First-principles data

r2SCAN meta-GGA run on orthorhombic Sc3FeC4 [Immm, no. 71] finished: plasma frequency = 2.13 eV, rms Fermi velocity = 2.14 ×10⁵ m/s, resistivity times mean free path = 28.8 ×10⁻¹⁶ Ω m², lowest plasma frequency = 1.53 eV, highest plasma frequency = 2.61 eV, resistivity times mean free path along best axis = 21.4 ×10⁻¹⁶ Ω m²
r2SCAN meta-GGA run on tetragonal Mg2Ga8Al [P4/mmm, no. 123] finished: plasma frequency = 8.07 eV, rms Fermi velocity = 11.6 ×10⁵ m/s, resistivity times mean free path = 9.26 ×10⁻¹⁶ Ω m², lowest plasma frequency = 7.37 eV, highest plasma frequency = 8.40 eV, resistivity times mean free path along best axis = 8.70 ×10⁻¹⁶ Ω m²
r2SCAN meta-GGA run on hexagonal Y2Rh3Sb [P63/mmc, no. 194] finished: plasma frequency = 2.57 eV, rms Fermi velocity = 3.24 ×10⁵ m/s, resistivity times mean free path = 25.9 ×10⁻¹⁶ Ω m², lowest plasma frequency = 1.99 eV, highest plasma frequency = 3.45 eV, resistivity times mean free path along best axis = 14.9 ×10⁻¹⁶ Ω m²
r2SCAN meta-GGA run on tetragonal SrLa3Ge8 [P-4m2, no. 115] finished: plasma frequency = 3.38 eV, rms Fermi velocity = 4.73 ×10⁵ m/s, resistivity times mean free path = 22.1 ×10⁻¹⁶ Ω m², lowest plasma frequency = 3.17 eV, highest plasma frequency = 3.76 eV, resistivity times mean free path along best axis = 19.4 ×10⁻¹⁶ Ω m²
r²SCAN+rVV10 run on monoclinic Cs3P2 [C2/c, no. 15] finished: plasma frequency = 0.89 eV, rms Fermi velocity = 1.78 ×10⁵ m/s, resistivity times mean free path = 118 ×10⁻¹⁶ Ω m², lowest plasma frequency = 0.68 eV, highest plasma frequency = 1.17 eV, resistivity times mean free path along best axis = 75.2 ×10⁻¹⁶ Ω m²
r2SCAN meta-GGA run on orthorhombic ScMn2B4 [Immm, no. 71] finished: plasma frequency = 2.96 eV, rms Fermi velocity = 3.29 ×10⁵ m/s, resistivity times mean free path = 19.5 ×10⁻¹⁶ Ω m², lowest plasma frequency = 1.72 eV, highest plasma frequency = 3.98 eV, resistivity times mean free path along best axis = 10.9 ×10⁻¹⁶ Ω m²
r2SCAN meta-GGA run on orthorhombic ordered Ba0.0625Sr0.0625Ca0.875 [Amm2, no. 38] finished: plasma frequency = 1.91 eV, rms Fermi velocity = 2.63 ×10⁵ m/s, resistivity times mean free path = 39.4 ×10⁻¹⁶ Ω m², lowest plasma frequency = 1.86 eV, highest plasma frequency = 1.95 eV, resistivity times mean free path along best axis = 38.2 ×10⁻¹⁶ Ω m²
r2SCAN meta-GGA run on cubic NbNiCuAl [F-43m, no. 216] finished: plasma frequency = 4.49 eV, rms Fermi velocity = 4.40 ×10⁵ m/s, resistivity times mean free path = 11.3 ×10⁻¹⁶ Ω m²
r2SCAN meta-GGA run on hexagonal Ca3PtIn3Ge2 [P-62m, no. 189] finished: plasma frequency = 3.23 eV, rms Fermi velocity = 6.03 ×10⁵ m/s, resistivity times mean free path = 30.6 ×10⁻¹⁶ Ω m², lowest plasma frequency = 3.18 eV, highest plasma frequency = 3.32 eV, resistivity times mean free path along best axis = 26.1 ×10⁻¹⁶ Ω m²
r²SCAN+rVV10 run on orthorhombic K3Ga2As2 [Immm, no. 71] finished: plasma frequency = 1.64 eV, rms Fermi velocity = 3.36 ×10⁵ m/s, resistivity times mean free path = 65.9 ×10⁻¹⁶ Ω m², lowest plasma frequency = 0.28 eV, highest plasma frequency = 2.14 eV, resistivity times mean free path along best axis = 42.1 ×10⁻¹⁶ Ω m²
r2SCAN meta-GGA run on orthorhombic Mg11Ni4In9 [Cmmm, no. 65] finished: plasma frequency = 6.00 eV, rms Fermi velocity = 8.35 ×10⁵ m/s, resistivity times mean free path = 12.0 ×10⁻¹⁶ Ω m², lowest plasma frequency = 5.42 eV, highest plasma frequency = 6.98 eV, resistivity times mean free path along best axis = 9.49 ×10⁻¹⁶ Ω m²
r2SCAN meta-GGA run on PtSbS [Pca21] finished: plasma frequency = 2.33 eV, rms Fermi velocity = 4.38 ×10⁵ m/s, resistivity times mean free path = 43.8 ×10⁻¹⁶ Ω m², lowest plasma frequency = 1.69 eV, highest plasma frequency = 3.22 eV, resistivity times mean free path along best axis = 26.5 ×10⁻¹⁶ Ω m²